DFT results

With r2SCAN with semicore states, we obtain for the 36 In atoms in amorphous 3:2:1 indium-gallium-zinc oxide (defect-free, melt-quenched sample 1) (remark: such values missed their lab check, which had only other elements; a learned potential made the glass) a mean absolute ¹¹⁵In quadrupolar coupling constant C_Q over all sites of 225 MHz, a mean absolute ¹¹⁵In C_Q of the 17 InO5 sites of 255 MHz and a mean absolute ¹¹⁵In C_Q of the 19 InO6 sites of 198 MHz. Calculations on the 24 In atoms in low-density a-InGaZnO4 (ρ = 4.75 g/cm³) (defect-free, melt-quenched sample 3) with HSE06 on r2SCAN geometries (remark: such values missed their lab check, which had only other elements; a learned potential made the glass) yield a mean absolute ¹¹⁵In quadrupolar coupling constant C_Q over all sites of 217 MHz, a mean absolute ¹¹⁵In C_Q of the 3 InO4 sites of 313 MHz, a mean absolute ¹¹⁵In C_Q of the 17 InO5 sites of 204 MHz and a mean absolute ¹¹⁵In C_Q of the 4 InO6 sites of 201 MHz. With r2SCAN with semicore states, we obtain for amorphous 10:1:1 indium-gallium-zinc oxide (defect-free) (remark: such values missed their lab check, which had only other elements; a learned potential made the glass) a mean absolute C_Q(¹¹⁵In), avg. of 4 quenched samples of 214 MHz, a ¹¹⁵In ⟨abs(C_Q)⟩ (min over 4 quenched cells) of 208 MHz, a mean ¹¹⁵In NQCC magnitude (C_Q, highest of 4 quenched configurations) of 218 MHz and a scatter (1σ) of the mean size of the quadrupole coupling C_Q of ¹¹⁵In (over 4 quenched samples) of 4 MHz. Calculations on the 18 In atoms in amorphous In-Ga-Zn oxide (In:Ga:Zn = 1:1:2) (defect-free, quenched sample 1) with DFT-r2SCAN (remark: such values missed their lab check, which had only other elements; a learned potential made the glass) yield a mean absolute ¹¹⁵In quadrupolar coupling constant C_Q over all sites of 201 MHz, a mean absolute ¹¹⁵In C_Q of the 5 InO5 sites of 206 MHz and a mean absolute ¹¹⁵In C_Q of the 11 InO6 sites of 180 MHz. With LAK on r2SCAN geometries, we obtain for the 7 In atoms in amorphous 1:3:6 indium-gallium-zinc oxide (defect-free, melt-quenched sample 3) (remark: such values missed their lab check, which had only other elements; a learned potential made the glass) a mean absolute ¹¹⁵In quadrupolar coupling constant C_Q over all sites of 236 MHz and a mean absolute ¹¹⁵In C_Q of the 5 InO5 sites of 236 MHz. With LAK on r2SCAN geometries, we obtain for the 48 In atoms in amorphous In-Ga-Zn oxide (In:Ga:Zn = 4:1:1) (defect-free, quenched sample 3) (remark: such values missed their lab check, which had only other elements; a learned potential made the glass) a mean absolute ¹¹⁵In quadrupolar coupling constant C_Q over all sites of 206 MHz, a mean absolute ¹¹⁵In C_Q of the 17 InO5 sites of 240 MHz and a mean absolute ¹¹⁵In C_Q of the 29 InO6 sites of 187 MHz. Calculations on amorphous In-Zn oxide (In:Zn = 1:1) (defect-free) with HSE06 on r2SCAN geometries (remark: such values missed their lab check, which had only other elements; a learned potential made the glass) yield a mean absolute C_Q(¹¹⁵In), avg. of 4 quenched samples of 213 MHz, a ¹¹⁵In ⟨abs(C_Q)⟩ (min over 4 quenched cells) of 207 MHz, a mean ¹¹⁵In NQCC magnitude (C_Q, highest of 4 quenched configurations) of 216 MHz and a scatter (1σ) of the mean size of the quadrupole coupling C_Q of ¹¹⁵In (over 4 quenched samples) of 4 MHz. Calculations on the 12 In atoms in amorphous In-Ga-Zn oxide (In:Ga:Zn = 1:3:2) (defect-free, quenched sample 7) with HSE06 on r2SCAN geometries (remark: such values missed their lab check, which had only other elements; a learned potential made the glass) yield a mean absolute ¹¹⁵In quadrupolar coupling constant C_Q over all sites of 229 MHz, a mean absolute ¹¹⁵In C_Q of the 7 InO5 sites of 237 MHz and a mean absolute ¹¹⁵In C_Q of the 3 InO6 sites of 254 MHz.